Computed values

DFT-r2SCAN predicts that tetragonal Zr8CoPd8CuPb8 in No. 111 has a V/N of 20.9 Å3/atom. r2SCAN+U+rVV10 gives orthorhombic Li2CuO2 (lithium copper oxide) in No. 71 a shear modulus of 50 GPa and a modulus of elasticity in tension of 130 GPa. DFT-r2SCAN predicts that Tb2Cu3Cr3Te6 in P-3m1 (remark: 4f moments left out; the magnetic order is undecided) has a site magnetic moment (max.) of 3.66 μB, a magnetisation μ0M of 0.15 T, an absolute value of the spin polarization at EF of 11 % and a ferromagnetic stabilization energy relative to the lowest competing magnetic order of -367 meV per magnetic atom. Experiment gives LaAl2 (Fd-3m) a formation enthalpy of -36 kcal/mol (298 K). DFT-r2SCAN gives LaAl2 in I41/amd a formation enthalpy of -0.50 eV/atom.